Simulation summary

Cu1 Mn2 Ti3(001) slab in P4/mmm, No. 123, Ti termination above Mn, Ti and Mn
functional: r²SCAN
workfunction: 3.58 eV

Co1 Rh2 Sn1(101) slab in I4/mmm, No. 139, Rh termination above Co
functional: r²SCAN
workfunction: 4.61 eV

Co1 Zn13(100) slab in C2/m, No. 12, Zn termination above 2 Zn
functional: r²SCAN
workfunction: 4.30 eV

CaBe13 in Fm-3c, (100) surface, ending in 2 Be over 2 Be and 5 Be
functional: r²SCAN
workfunction: 4.89 eV

Ni4 Zn1 Zr1(100) slab in F-43m, No. 216, 2 Ni termination above Zr
functional: r²SCAN
workfunction: 4.69 eV

Sn3Se4 in C2/m, (100) surface, ending in Sn over 2 Se
functional: r²SCAN+rVV10
workfunction: 4.36 eV

Heusler YPd<sub>2</sub>In(100) slab, 2 Pd termination above YIn
functional: r²SCAN
workfunction: 4.51 eV

B4 La2 Rh5(111) slab in Fmmm, No. 69, Rh termination above La
functional: r²SCAN
workfunction: 3.49 eV